r2SCAN with half a core hole predicts that an O atom (neighbours Ga at 1.87 Å (which has 4 O), Zn at 1.99 Å (4 O), Zn at 2.04 Å (4 O), Zn at 2.08 Å (4 O)) in gallium zinc oxide (amorphous, 1 Ga per 1 Zn) (melt-quench model no. 8, without defects, 1 eV smearing, energy calibration from the experimental ZnO peak position) (remark: not checked against measurements; a learned potential made the glass) has a peak cross-section of the O K-edge absorption (1st of 2 peaks) of 1.25 Mb and a peak cross-section of the O K-edge absorption (2nd of 2 peaks) of 1.11 Mb. r2SCAN with a full core hole predicts that an O atom (neighbours Zn at 2.05 Å (which has 5 O), Ga at 2.09 Å (5 O), In at 2.23 Å (6 O), In at 2.26 Å (6 O)) in amorphous In-Ga-Zn oxide (In:Ga:Zn = 3:2:1) (defect-free, quenched sample 1, 1 eV broadening, energy scale calibrated to ZnO's measured peak) (remark: not checked against measurements; a learned potential made the glass) has a peak cross-section of the O K-edge absorption (1st of 3 peaks) of 1.08 Mb, a peak cross-section of the O K-edge absorption (2nd of 3 peaks) of 0.85 Mb and a peak cross-section of the O K-edge absorption (3rd of 3 peaks) of 0.39 Mb. r2SCAN with half a core hole gives an O atom (neighbours Ga at 1.82 Å (which has 4 O), Zn at 1.90 Å (4 O), In at 2.18 Å (5 O); 3.05 Å from the defect) at an O vacancy (charge 0; the missing O was bonded to 2 Ga and 1 Zn; nearest metals Ga at 1.7 Å, Ga at 1.7 Å, Zn at 2.8 Å, Ga at 3.2 Å and Ga at 3.3 Å) in amorphous indium gallium zinc oxide with an atomic ratio of In:Ga:Zn = 1:3:2 (broadening width 1 eV, energies corrected to reproduce the experimental peak in ZnO) (remark: not checked against measurements; a learned potential made the glass) a peak cross-section of the O K-edge absorption (1st of 2 peaks) of 0.75 Mb and a peak cross-section of the O K-edge absorption (2nd of 2 peaks) of 1.20 Mb. r2SCAN with half a core hole gives an O atom (neighbours In at 2.10 Å (which has 6 O), In at 2.15 Å (5 O), In at 2.15 Å (6 O), In at 2.34 Å (6 O)) in indium zinc oxide (amorphous, 5 In per 1 Zn) (melt-quench model no. 4, without defects, 1 eV smearing, energy calibration from the experimental ZnO peak position) (remark: not checked against measurements; a learned potential made the glass) a peak cross-section of the O K-edge absorption (1st of 2 peaks) of 1.29 Mb and a peak cross-section of the O K-edge absorption (2nd of 2 peaks) of 0.94 Mb. r2SCAN with a full core hole gives an O atom (neighbours Zn at 1.90 Å (which has 4 O), Zn at 1.91 Å (4 O), Zn at 1.92 Å (4 O); 2.16 Å from the defect) at an O vacancy (charge 0; the missing O was bonded to 2 In and 2 Zn; nearest metals Zn at 2.1 Å, Zn at 2.2 Å, In at 2.3 Å, In at 2.6 Å and Zn at 3.3 Å) in indium zinc oxide (amorphous, 1 In per 2 Zn) (broadening width 1 eV, energies corrected to reproduce the experimental peak in ZnO) (remark: not checked against measurements; a learned potential made the glass) a peak cross-section of the O K-edge absorption (1st of 3 peaks) of 0.78 Mb, a peak cross-section of the O K-edge absorption (2nd of 3 peaks) of 0.74 Mb and a peak cross-section of the O K-edge absorption (3rd of 3 peaks) of 0.62 Mb. r2SCAN with a full core hole predicts that an O atom (neighbours Zn at 1.91 Å (which has 4 O), Zn at 1.99 Å (4 O), Zn at 2.02 Å (4 O), Zn at 2.49 Å (5 O)) in gallium zinc oxide (amorphous, 1 Ga per 5 Zn) (melt-quench model no. 7, without defects, 1 eV smearing, energy calibration from the experimental ZnO peak position) (remark: not checked against measurements; a learned potential made the glass) has a peak cross-section of the O K-edge absorption (1st of 3 peaks) of 1.02 Mb, a peak cross-section of the O K-edge absorption (2nd of 3 peaks) of 0.68 Mb and a peak cross-section of the O K-edge absorption (3rd of 3 peaks) of 0.53 Mb. LAK with a full core hole on r2SCAN geometries gives an O atom (of a hydroxyl; neighbours Zn at 2.07 Å (which has 4 O), In at 2.27 Å (6 O), In at 2.37 Å (6 O); H at 0.970 Å; 0.97 Å from the defect) at interstitial H (charge +1; as a hydroxyl; nearest metals Zn at 2.4 Å, In at 2.7 Å, In at 2.7 Å, In at 2.8 Å and Zn at 2.9 Å) in amorphous indium gallium zinc oxide with an atomic ratio of In:Ga:Zn = 2:1:2 (broadening width 1 eV, energies corrected to reproduce the experimental peak in ZnO) (remark: not checked against measurements; a learned potential made the glass) a peak cross-section of the O K-edge absorption (1st of 2 peaks) of 1.37 Mb and a peak cross-section of the O K-edge absorption (2nd of 2 peaks) of 0.78 Mb. r2SCAN with half a core hole gives an O atom (neighbours In at 2.04 Å (which has 4 O), In at 2.05 Å (6 O), In at 2.10 Å (5 O)) in amorphous In-Ga-Zn oxide (In:Ga:Zn = 3:1:1) (defect-free, quenched sample 6, 1 eV broadening, energy scale calibrated to ZnO's measured peak) (remark: not checked against measurements; a learned potential made the glass) a peak cross-section of the O K-edge absorption (1st of 3 peaks) of 1.24 Mb, a peak cross-section of the O K-edge absorption (2nd of 3 peaks) of 1.04 Mb and a peak cross-section of the O K-edge absorption (3rd of 3 peaks) of 0.44 Mb.